Calculated properties

At the r2SCAN meta-GGA level, Ni3ScF15 (space group C2) (no spin) shows a ρ_calc of 3.83 g/cc and an E_coh of 3.71 eV/atom.

According to r2SCAN+rVV10, the tin niobium oxide Sn2Nb2O5 (space group Immm, no. 71) has a ρ_calc of 4.83 g/cc, an E_hull (compound itself excluded from the hull) of 278 meV per atom, an E_coh of 5.86 eV/atom and a density of states at the Fermi level of 0.29 per eV per atom.

At the r2SCAN+U level, the iron scandium oxide FeSc3O6 (space group R-3, no. 148) shows a ρ_calc of 4.13 g/cc and an E_hull (compound itself excluded from the hull) of 16 meV per atom.

According to r2SCAN+rVV10, the cobalt indium iridium sulfide CoInIrS4 (space group P21/m, no. 11) has a ρ_calc of 5.82 g/cc, an E_hull (compound itself excluded from the hull) of 44 meV per atom and an E_coh of 4.50 eV/atom.

At the r2SCAN meta-GGA level, the calcium iron oxide Ca2Fe2O7 (space group Fd-3m, no. 227) shows a ρ_calc of 4.23 g/cc, an E_hull (compound itself excluded from the hull) of 89 meV per atom, an E_coh of 5.02 eV/atom and a density of states at the Fermi level of 0.10 per eV per atom.

At the r2SCAN meta-GGA level, the cobalt beryllium boride CoBeB (space group P21/m, no. 11) shows a ρ_calc of 5.69 g/cc, an E_coh of 5.03 eV/atom and a density of states at the Fermi level of 0.331 per eV per atom.

According to r2SCAN meta-GGA, the yttrium aluminum nitride YAl4N5 (space group P21, no. 4) has a ρ_calc of 3.87 g/cc, an E_hull (compound itself excluded from the hull) of 55 meV per atom and an E_coh of 5.89 eV/atom.

At the r2SCAN meta-GGA level, Li3Be2(PO4)F4 (space group I-4) (no spin) shows a ρ_calc of 2.46 g/cc and an E_coh of 5.18 eV/atom.

At the r2SCAN meta-GGA level, MgPtMoO6 (space group P21/m) shows a ρ_calc of 6.23 g/cc, an E_hull (compound itself excluded from the hull) of 70 meV per atom and an E_coh of 5.14 eV/atom.

At the r2SCAN meta-GGA level, LiMgSc3V2N6 (space group R3m, no. 160) shows a ρ_calc of 4.40 g/cc, an E_hull (compound itself excluded from the hull) of 120 meV per atom, an E_coh of 5.61 eV/atom and a density of states at the Fermi level of 0.12 per eV per atom.

At the r2SCAN meta-GGA level, ordered Hf0.5Zr1.5C (space group P4332, no. 212) shows a ρ_calc of 7.66 g/cc, an E_hull (compound itself excluded from the hull) of 6 meV per atom, an E_coh of 7.19 eV/atom and a density of states at the Fermi level of 0.28 per eV per atom.

At the r2SCAN+U level, LiFe5O4F8 (space group Cmmm, no. 65) shows a ρ_calc of 4.28 g/cc and an E_hull (compound itself excluded from the hull) of 15 meV per atom.

According to r2SCAN meta-GGA, MgB8H6 (space group C2/m) has a ρ_calc of 0.92 g/cc, an E_hull (compound itself excluded from the hull) of 42 meV per atom and an E_coh of 4.57 eV/atom.

At the r2SCAN meta-GGA level, the sodium strontium silicide Na2SrSi4 (space group I-42m, no. 121) shows a ρ_calc of 2.28 g/cc, an E_hull (compound itself excluded from the hull) of 135 meV per atom and an E_coh of 3.32 eV/atom.

At the r2SCAN meta-GGA level, YRu(BO3)2 (space group R-3, no. 148) shows a ρ_calc of 4.85 g/cc, an E_hull (compound itself excluded from the hull) of 77 meV per atom and an E_coh of 6.50 eV/atom.

According to r2SCAN+U, the nickel tungsten oxide Ni2WO5 (space group Cc, no. 9) has a ρ_calc of 7.30 g/cc and an E_hull (compound itself excluded from the hull) of 90 meV per atom.

According to BEEF-vdW, Pt5CuIn4 intermetallic (space group Pmm2, no. 25) has a ρ_calc of 13.08 g/cc, an E_hull (compound itself excluded from the hull) of 35 meV per atom and a density of states at the Fermi level of 0.30 per eV per atom.

At the r2SCAN+rVV10 level, stannite-type Cu2ZnSiTe4 shows a ρ_calc of 5.80 g/cc and an E_coh of 3.30 eV/atom. Measurements on it find a density of 5.77 g/cm³ (stannite, 300 K, X-ray).

At the r2SCAN meta-GGA level, the nickel zirconium tungsten nitride NiZrWN4 (space group P2/c, no. 13) shows a ρ_calc of 7.64 g/cc and an E_coh of 5.89 eV/atom.

At the r2SCAN+U+rVV10 level, the chromium tungsten fluoride CrWF7 (space group P-1, no. 2) shows a ρ_calc of 5.52 g/cc and an E_hull (compound itself excluded from the hull) of 16 meV per atom.

At the r2SCAN meta-GGA level, the titanium molybdenum sulfide TiMo6S8 (space group R-3, no. 148) shows a ρ_calc of 5.53 g/cc, an E_hull (compound itself excluded from the hull) of 56 meV per atom, an E_coh of 4.99 eV/atom and a density of states at the Fermi level of 0.27 per eV per atom.

According to r2SCAN+rVV10, the beryllium platinum selenide BePtSe3 (space group Pm, no. 6) has a ρ_calc of 6.50 g/cc, an E_hull (compound itself excluded from the hull) of 191 meV per atom and an E_coh of 4.07 eV/atom.

At the r2SCAN meta-GGA level, the zirconium chromium silicide Zr2Cr3Si5 (space group P-4m2, no. 115) shows a ρ_calc of 5.27 g/cc, an E_hull (compound itself excluded from the hull) of 221 meV per atom, an E_coh of 4.83 eV/atom and a density of states at the Fermi level of 0.51 per eV per atom.

At the r2SCAN+rVV10 level, Y4B3C4 (space group P-1, no. 2) shows a ρ_calc of 4.77 g/cc, an E_hull (compound itself excluded from the hull) of -10 meV per atom, an E_coh of 6.72 eV/atom and a density of states at the Fermi level of 0.17 per eV per atom.